Calculated properties

| Crystal | Space group | System | Theory | Remark | Result |
|---|---|---|---|---|---|
| B-doped m-ZrO2 (P21/c), 6.25 cat% B, with 1.56% compensating O vacancies | - | fully relaxed, single Zr30B2O63 SQS | GGA-PBEsol | not checked against measurements | minimum pseudocubic lattice parameter 5.133 Å; intermediate pseudocubic lattice constant 5.170 Å; largest pseudocubic lattice parameter 5.325 Å |
| gas-phase dissociation InMe2(NHtBu)⁺ → InMe2⁺ + NHtBu | - | - | ωB97M-V//ωB97X-D3(BJ) | not checked against measurements | dissociation energy at 0 K 1.61 eV |
| the gas-phase abstraction Ru(CH2CHCHCH2)(PhEt) + CH3 → Ru(cyclo[C(CH2CH2)CHCHCHCHCH])(CH2CHCHCH2) + CH4 | - | PhEt: ethylbenzene | PBE0-D3(BJ)//ωB97X-D3(BJ) | the same calculation in ωB97M-V missed its lab check on activation energies | enthalpy barrier at 298 K with respect to the free reactants on the doublet potential energy surface 41.3 kJ mol⁻¹ |
| a stack of Al2O3 on 4H-SiC(0001) | - | interface 1, the Si face, (0001), of 4H-SiC against Al2O3 | r²SCAN | one small model of the interface; the same calculation in HSE06 missed its lab check | valence band offset (VBM of 4H-SiC less that of amorphous Al2O3) 1.22 eV; conduction band offset (CBM of amorphous Al2O3 less that of 4H-SiC) 0.55 eV |
| gaseous HfCl3(OEt)⁻ | - | doublet, anion of: trichloro(ethoxo)hafnium | ωB97X-D3(BJ) | - | maximum Hirshfeld net spin (α − β) at any one chlorine centre 0.04; ethoxy group spin population (Hirshfeld) 0.04 |
| isolated system of one neutral calcium atom and one neutral gallium atom | - | for the lowest-energy unrestricted determinant found | scalar-relativistic r2SCAN | - | net number of unpaired electrons at 1.1 Å 1; net number of unpaired electrons at 1.2 Å 1; net number of unpaired electrons at 1.3 Å 1; net number of unpaired electrons at 1.4 Å 1; net number of unpaired electrons at 1.5 Å 1; net number of unpaired electrons at 1.6 Å 1 |
| 3C-SiC | F-43m | Ni on Si's site, in its lowest form at each charge | r²SCAN | not checked against measurements | charge-state transition level (0/-1) referenced to the VBM 0.86 eV; pressure derivative of the (0/-1) level position above the valence-band maximum 8 meV/GPa; rate of change with pressure of EC − ET for the (0/-1) level -11 meV/GPa |
| Ba-substituted perovskite SrTiO3 (4 Ba on Sr sites per 8 formula units) | - | one quasi-random cell, (001) film at -2% biaxial strain, space group P42mc, pseudocubic axes a ≤ b | r2SCAN+rVV10 | not checked against measurements; for one orientation of the dopants; the cell is polar, so this may be a frozen ferroelectric's response; omits the quantum motion that keeps real SrTiO3 non-polar; includes local shifts around the defects | ionic polarization P_ion (nominal charges) 25.7 μC/cm² |
| isolated system of one neutral aluminum atom and one neutral iron atom | - | for the lowest-energy unrestricted determinant found | scalar-relativistic PBE0 | unlike r2SCAN's | net number of unpaired electrons at 1.2 Å 1 |
| amorphous indium gallium zinc oxide with an atomic ratio of In:Ga:Zn = 1:3:2 | - | Zn atom (neighbours O at 1.97, 1.97, 2.01 and 2.10 Å; nearest metal Ga at 3.11 Å; 3.7 Å from the defect) at an O vacancy holding one H (charge 0; as H on metal; the missing O was bonded to 2 Ga and 1 Zn; nearest metals Zn at 1.4 Å, Ga at 1.9 Å, Ga at 2.3 Å, Zn at 3.1 Å and Zn at 3.7 Å) | HSE06 on r2SCAN geometries | not checked against measurements; a learned potential made the glass; the isotropic part lacks core polarization; this form is never the stable one in HSE06 | ⁶⁷Zn isotropic hf coupling 11.4 MHz; principal ⁶⁷Zn HFCC (smallest in magnitude) 10.5 MHz; ⁶⁷Zn hyperfine principal value (intermediate in magnitude) 10.6 MHz; ⁶⁷Zn hyperfine coupling Azz (largest-magnitude principal value) 13.0 MHz |
| sinoite (disilicon dinitride oxide) | - | vacant silicon site (Va_Si), charge -3, spin 1/2, about C1 symmetry, nucleus: O with 2 Si at 1.61 to 1.67 Å, 2.73 Å from the atom with the most spin | r2SCAN on HSE06 geometries | - | ¹⁷O quadrupole coupling constant -4.33 MHz; N↑ − N↓ in the atom's Voronoi cell 0.009 electrons |
| Mo substituting for Co at the Σ11 (113)[1-10] symmetric tilt grain boundary in fluorite CoSi2 | - | 1.07 solute atoms/nm² | r²SCAN | - | d_min(Mo-Si) 2.48 Å; d_min(Mo-Co) 2.81 Å; grain boundary expansion relative to the clean boundary, measured along the boundary normal 0.07 Å |
| cubic diindium trioxide | - | oxygen–hydrogen complex (O_i–H_i), charge 0, spin 1/2, about C1 symmetry, nucleus: O with 4 In at 2.16 to 2.22 Å, 2.52 Å from the atom with the most spin | PBEsol on HSE06 geometries | this charge is never the stable one | isotropic ¹⁷O hyperfine constant A_iso -15.8 MHz; b(¹⁷O) in A∥ = a + 2b -21.8 MHz; ¹⁷O quadrupole coupling constant -1.48 MHz; N↑ − N↓ in the atom's Voronoi cell 0.134 electrons |
| threefold-coordinated C atom (Si_3≡C•) near the interface of SiO2 on polar 4H-SiC faces | - | 0.8 Å into the 4H-SiC from interface 2, the C face, (000-1), of 4H-SiC against SiO2, total charge -1, reaction: C-H + H in a bond of the channel → bare C + H2 | r2SCAN + harmonic transition-state theory | one path at one site in one model; only H's modes are counted; no tunnelling; the same calculation in HSE06 missed its lab check | forward kinetic isotope effect, kH/kD, at 125 °C 5.8; forward kinetic isotope effect, kH/kD, at 400 °C 2.8; KIE (kH/kD) of the reverse reaction at 125 °C 3.4; KIE (kH/kD) of the reverse reaction at 400 °C 2.4 |
| Al(CH3CH(CH2)CH3)2* + TaF5* → Al(CH3CH(CH2)CH3)2F* + TaF4* on the Al-terminated Al3Ta(110) surface | - | - | harmonic transition-state theory on optB88-vdW//rev-vdW-DF2 | the same calculation in rev-vdW-DF2 missed its lab check on barriers | log10 of the site-normalized forward rate constant in s⁻¹ at unit coverages, 200 °C 12.3; log10 of the site-normalized forward rate constant in s⁻¹ at unit coverages, 300 °C 12.3; log10 of the site-normalized forward rate constant in s⁻¹ at unit coverages, 400 °C 12.3; log10 of the reverse rate coefficient in s⁻¹ per surface site at 300 °C, for unit coverages of the reacting species 5.6 |
| Au_6/β-Si3N4(0001) (bare surface) | - | before reaction with the surface | GGA-PBEsol | the same calculation in r2SCAN+rVV10 missed its lab check; the surface is metastable, as it has a lower form; the flat form isn't level | energy of the heaped or upright form less the flat-lying form -0.13 eV |
| WF6 on the (101) face of low-cristobalite SiO2 bearing 4.9 single silanol groups per nm² | - | adsorbed without dissociation, 0.61/nm² | ωB97M-V//r2SCAN+rVV10 | the same calculation in r2SCAN+rVV10 missed its lab check | ΔE_ads (negative means binding) -0.35 eV |
| tetragonal barium metatitanate | - | phosphorus-for-oxygen substitution (P_O), substitutional 1b site bonded to 2 Ti, mean bond length at the site 2.05 Å, chemical-potential limit that minimises the formation energy, μ_P − μ_P(elemental) = -0.37 eV, μ_O − μ_O(elemental) = -4.17 eV | r2SCAN with HSE06 band edges | the perfect host is probably unstable at 0 K; not checked against measurements | defect formation energy ΔHD,q (q = +4, EF = EV) -5.53 eV; defect formation energy ΔHD,q (q = +3, EF = EV) -3.92 eV; defect formation energy ΔHD,q (q = +2, EF = EV) -1.01 eV; defect formation energy ΔHD,q (q = +1, EF = EV) 1.31 eV; defect formation energy ΔHD,q (q = 0, EF = EV) 3.77 eV; defect formation energy ΔHD,q (q = -1, EF = EV) 6.01 eV |
| amorphous In-Ga oxide (In:Ga = 1:2) | - | Ga atom (neighbours O at 1.82, 1.94 and 1.98 Å; nearest metal Ga at 2.89 Å; 1.78 Å from the defect) with the most spin in its sphere at an O vacancy (charge +1; the missing O was bonded to 3 Ga; nearest metals Ga at 1.8 Å, Ga at 2.3 Å, Ga at 2.7 Å, Ga at 2.9 Å and Ga at 3.0 Å) | HSE06 on r2SCAN geometries | not checked against measurements; a learned potential made the glass; it may ionize in a larger cell; this method's Ga and In couplings were 30 to 70% too small in two measured radicals; the isotropic part lacks core polarization; this form is never the stable one in HSE06 | Fermi contact term of the ⁶⁹Ga nucleus 3324 MHz; ⁶⁹Ga principal HFCC (smallest in magnitude) 3253 MHz; ⁶⁹Ga hyperfine coupling Ayy (intermediate-magnitude principal value) 3255 MHz; principal value of A(⁶⁹Ga) with the largest magnitude 3465 MHz |
| Mo | Im-3m | adsorbed atomic F on the (110) surface, unreconstructed, with the step along [1-11], on the vicinal (5 4 -1) surface with terraces 11.5 Å wide, one F per 8.1 Å of step, with F in the terrace's middle, bonded to 2 Mo of the terrace | RPBE on rescaled PBEsol geometries | not checked against measurements | ΔE vs. lowest-energy terrace site 0.00 eV |
| isolated system of one neutral carbon atom and one neutral oxygen atom | - | lowest of the calculated electronic states | scalar-relativistic r2SCAN | - | energy of the next electron configuration found above the lowest at 0.3 Å separation 0.23 eV; energy of the next electron configuration found above the lowest at 0.35 Å separation 0.02 eV; energy of the next electron configuration found above the lowest at 0.4 Å separation 0.70 eV |
| polar Pca2₁ phase of Hf0.5Zr0.5O2 with 6.25 cat.% Ba and compensating vacancies on 3.12% of O sites | - | zero stress, single Hf15Zr15Ba2O62 SQS, single domain, axis 1 ∥ long axis, axis 3 ∥ P (fluorite reference) | GGA-PBEsol | not checked against measurements | stiffness matrix element C44 81 GPa; stiffness matrix element C55 74 GPa; stiffness matrix element C66 98 GPa |
| InGaZnO4 | P2/m | Co on Ga's site, Ga and Zn ordered in rows, charge 0, spin 2, about Cs symmetry, nucleus: Ga with 5 O at 1.88 to 2.10 Å, 3.08 Å from the atom with the most spin | HSE | - | e²qQ/h for ⁶⁹Ga 6.12 MHz; quadrupolar asymmetry parameter ηQ 0.57; N↑ − N↓ in the atom's Voronoi cell -0.002 electrons; l = 0 projected spin population in the atom's PAW sphere -0.002 electrons; net p-electron spin within the atom's projector augmented-wave sphere -0.001 electrons |
| an extra Al atom in amorphous SiO2 | - | charge 0, mean over cells | r²SCAN | a learned potential made the glass; charge or spin leaves the guest in some cells | Bader charge on the aluminum (Al) atom at the migration transition state 0.68 e; net spin moment at the transition state of migration 1 Bohr magnetons; dNN(Al) at the migration transition state 2.21 Å; strain energy of the glass at the transition state of migration 1.63 eV |
| an isolated pair of neutral P and Mn atoms | - | lowest electronic state found, classical scattering by the repulsive part of the potential, by centre-of-mass energy | scalar-relativistic PBE0 | not checked against measurements | transport cross-section σtr at E = 100 eV 2.99 Å²; transport cross-section σtr at E = 300 eV 1.80 Å²; transport cross-section σtr at E = 1000 eV 0.869 Å²; transport cross-section σtr at E = 3000 eV 0.395 Å² |
| non-crystalline HfO2 with 6.7 surface OH groups per square nanometer | - | reaction O-H* + HfCp(NMe2)3 → O-Hf(C5H5)(NMe2)2* + HNMe2 (HfCp(NMe2)3 = (cyclopentadienyl)tris(dimethylamido)hafnium) at a full inhibitor layer of aniline (bound by aniline + OH* → C6H6N* + H2O; 4.2 per nm²), less one molecule per cell,, surface cell area 1.19 nm², p = 10 Pa | transition-state theory on r2SCAN+rVV10 | not checked against measurements; a surface atom is drawn up, over an unknown barrier; an unconfirmed saddle; one patch of a glass that a learned potential made; with estimated vibrations | log10 of the net rate per site in s⁻¹ at 150 °C, for this reaction in the absence of competing ones -15.6; log10 of the net rate per site in s⁻¹ at 250 °C, for this reaction in the absence of competing ones -13.5; log10 of the net rate per site in s⁻¹ at 350 °C, for this reaction in the absence of competing ones -12.2 |
| polar Pca2₁ phase of Hf0.5Zr0.5O2 with 18.8 cat.% Ge | - | fully relaxed, single Hf13Zr13Ge6O64 SQS | r2SCAN+rVV10 | the polar phase is strongly distorted | volume per cation 33.22 Å^3; mean polar shift of the anions from ideal fluorite positions 0.155 Å |
| zinc-blende Si0.5Ge0.5 | - | fluorine–vacancy complex (F_i–Va_Si), alloy with ordered site occupancy, spin-only moment 2 μ_B at charge state -1, 1 μ_B at charge state -2 | DD-r2SCAN | the same atoms are lower as another defect; the spin is unsure; such values missed their lab check | E(q = -1, Req of q = -2) − E(q = -1, Req of q = -1) 0.15 eV; HR factor, q = -1, starting at the q = -2 geometry 11; effective harmonic phonon energy of the q = -1 potential energy curve in the -1/-2 configuration coordinate diagram 14 meV; E(q = -2, Req of q = -1) − E(q = -2, Req of q = -2) 0.14 eV; HR factor, q = -2, starting at the q = -1 geometry 10; effective harmonic phonon energy of the q = -2 potential energy curve in the -1/-2 configuration coordinate diagram 14 meV |
| Ru on W's site in free-standing monolayer 2H-WSe2 | - | - | r2SCAN+rVV10 | not checked against measurements | defect formation energy in the neutral charge state, with chemical potentials set by hcp Ru and bcc W 2.01 eV |
| NiAl (nickel monoaluminide) | Pm-3m | fully relaxed (123)[-1-11] shear deformation | r²SCAN | - | shear-induced dilatation at 1.4% shear strain 0.0 %; shear-induced dilatation at 3.5% shear strain 0.1 %; shear-induced dilatation at 7% shear strain 0.2 %; shear-induced dilatation at 10.5% shear strain 0.3 %; shear-induced dilatation at 14% shear strain 0.5 %; shear-induced dilatation at 17.5% shear strain 0.7 % |
| the Σ33 (118)[1-10] symmetric tilt grain boundary in fcc Al | - | - | GGA-PBEsol | the same calculation in r2SCAN missed its lab check | interfacial energy of the grain boundary 0.526 J m-2 |
| SiO2-capped Si0.5Ge0.5(001) pseudomorphically strained to silicon | - | Si atom (bonded to 1 O at 1.64 Å, 2 Si at 2.31 to 2.33 Å and 1 Ge at 2.37 Å; 2.4 Å into the Si0.5Ge0.5 from the interface) in a stack | r2SCAN ΔSCF on HSE06 geometries | atoms' shifts narrowly missed their lab check; one small model of the interface; the alloy is an ordered stand-in; the frozen core made Si's shifts 12% too large in test molecules | Si 2p CLS vs. mean BE inside Si0.5Ge0.5 0.51 eV |